a free-standing h-BN monolayer with one H2 molecule on it and a four-atom pore (one N and its three neighbours removed) whose 6 edge atoms are replaced by O (at the bottom of the physisorption potential well) was studied in r2SCAN+rVV10, where its H-H bond length in the molecule equals 0.745 Å, its maximum displacement of the membrane atoms equals 0.03 angstrom and its total magnetic moment equals 0.00 μ_B.
one H2 molecule on free-standing monolayer 1H-WS2 with one S vacancy in the upper face (in its physisorption well on the upper side) was studied in r2SCAN+rVV10 (remark: the molecule can also react with the sheet), where its H-H bond length in the molecule equals 0.745 Å, its maximum displacement of the membrane atoms equals 0.00 angstrom and its total magnetic moment equals 0.00 μ_B.
Within r2SCAN+rVV10, one H2 molecule on free-standing monolayer 1H-MoS2 with two S vacancies, one in each face and as close as they can be (at the bottom of the physisorption potential well) (remark: the molecule can also react with the sheet) is found to have a H-H bond length in the molecule of 0.745 Å, a maximum displacement of the membrane atoms of 0.00 angstrom and a total magnetic moment of 0.00 μ_B.